## (221)-oriented Ca₆Sn₂NF surface in Fm3̄m, #225
r2SCAN meta-GGA results
remark: may be polar
surface formation energy: 0.88 J/m2

## Mg₃ZnSi₃As₆Te in R3, #146
r2SCANh results
total (electronic + ionic) dielectric constant: 10.6

## Mo2TcC in R-3m, (10-14) surface
r2SCAN meta-GGA results
surface formation energy: 1.78 J/m2

## germanium ditelluride in P3̄m1, #164
GGA-PBEsol results
shear modulus G: 11 GPa
E-modulus: 31 GPa

## (100)-oriented Sr₆Sn₂NH surface in Fm3̄m, #225
r2SCAN meta-GGA results
remark: may be polar
surface formation energy: 0.80 J/m2

## Cs4KSiBiAs2 in P21/m, (101) surface
r2SCAN meta-GGA results
surface formation energy: 0.15 J/m2

## Ga₂Ge₃O₉ in Cm, #8
HSE06 hybrid DFT results
theoretical Eg: 3.70 eV

## ZnPtO₂ in P4̄m2, #115, temperature: 300
Boltzmann equation in the hybrid HSE06 results
average κL at 300 K (HSE06, BTE): 41.05 W/(m K)
lowest principal lattice thermal conductivity (LTC) at 300 K from an HSE06 phonon BTE calculation: 22.03 W/(m K)
ratio of κL along the most conductive direction to that along the least conductive at 300 K (Boltzmann transport, HSE06): 2.29
average fractional linewidth Γ/ω at T = 300 K from the HSE06 phonon BTE: 0.50 %
HSE06 BTE fraction of phonon thermal conductivity arising from intermode tunneling at 300 K: 0.22 %

## CuAl₄As₃Te₂ in I4̄m2, #119
HSE06 hybrid DFT results
theoretical smallest valence-to-conduction band separation at the same k-point: 1.46 eV
theoretical fundamental gap including spin–orbit effects: 1.31 eV

## LaPr₄GaH₄ in P3̄m1, #164
GGA-PBEsol results
atomic volume: 21.4 Å³/atom

## CuMnS₂ in I4̄2d, #122
Meep, on r2SCAN results
wire grid polarizer contrast ratio at 248 nm: 10.5 dB
pass-axis transmittance of the wire grid at 248 nm: 68 %

## magnesium indium telluride in P4̄2m, #111, temperature: 300, mass of: Mg, mass: 200.6
Boltzmann equation in PET-MAD, on a structure that the potential relaxed and DFT didn't, with Mg's mass set to 200.6 results
average κL at 300 K (MLIP, BTE, one element's mass modified): 3.78 W/(m K)
lattice thermal conductivity along the most conductive direction at 300 K from the Boltzmann transport equation (machine-learned potential, atomic mass of one element changed): 4.13 W/(m K)
lowest directional κL at 300 K from the phonon Boltzmann transport equation using a machine-learning interatomic potential, with one element's mass modified: 3.07 W/(m K)
ratio of maximum to minimum directional lattice thermal conductivity at 300 K from the Boltzmann transport equation with a machine learning potential and a modified atomic mass for one element: 1.35
average κL at 300 K without isotope scattering (MLIP, BTE, one element's mass altered): 3.93 W/(m K)
average phonon linewidth-to-frequency ratio at 300 K from the Boltzmann transport equation using a machine-learned potential with the mass of one element altered: 0.96 %